Within r²SCAN+rVV10//rev-vdW-DF2, the reaction Ir(acac)* → Ir* + acac* on Si-terminated IrSi(011) (axes b < a < c) (acac: acetylacetonate) (remark: this method puts whole depositions too far uphill) is found to have a reaction energy (each species adsorbed separately) of 0.06 eV.
The reaction SiH3(NiPr2) → SiH2(NiPr2)* + H* (SiH3(NiPr2) = (diisopropylamino)silane) on clean (110) facet of Mo (1.12 nm² cell) was studied in optB88-vdW//r²SCAN+rVV10 (remark: not checked against measurements), where its reaction energy (from the separated reactants to the adsorbed products) equals -3.20 eV.
breakdown of SiI<sub>3</sub>CH<sub>2</sub>CHCH<sub>2</sub> already adsorbed on Ni/Si-terminated NiSi(111) into CH<sub>2</sub>CHCH<sub>2</sub>* and SiI<sub>3</sub>* was studied in optB88-vdW//rev-vdW-DF2 (remark: not checked against measurements), where its reaction energy (each species adsorbed separately) equals -1.34 eV.
Within optB88-vdW//rev-vdW-DF2, the reaction Ru(dmpd)2* + O* → Ru(CH3C(CH2)CHC(CH2)CH2)(dmpd)* + OH* on Ru(10-15) (dmpd: 2,4-dimethylpentadienyl) (remark: this method puts whole depositions too far uphill) is found to have a reaction energy (each species adsorbed separately) of -1.14 eV.
cyclo[CH(SiCl<sub>3</sub>)CHCHCHCH]* -> (Cp)* + SiCl<sub>3</sub>* on Si-terminated CoSi<sub>2</sub>(111) was studied in optB88-vdW//rev-vdW-DF2 (remark: not checked against measurements), where its reaction energy (each species adsorbed separately) equals -0.54 eV.
Within optB88-vdW//rev-vdW-DF2, the elementary step *AlH(acac) → *AlH + *acac on the Al/Co termination of CoAl(110) (acac: acetylacetonate) (remark: this method puts whole depositions too far uphill) is found to have a reaction energy (each species adsorbed separately) of 1.16 eV.
Within optB88-vdW//rev-vdW-DF2, the reaction CO2* → CO* + O* on Si-terminated NiSi2(111) (remark: not checked against measurements) is found to have a reaction energy (each species adsorbed separately) of 0.57 eV.
Within r²SCAN+rVV10, the reaction BuPO3H2 → PC4H11O3(H)* (in which the surface's O-H bond parts, with what it took from the surface in brackets; BuPO3H2 = butylphosphonic acid) on amorphous WO<sub>3</sub> with an OH density of 4.1 nm⁻², as a model of native W oxide (1.46 nm² cell) (remark: not checked against measurements; one patch of a glass that a learned potential made) is found to have a reaction energy (from the separated reactants to the adsorbed products) of -1.71 eV.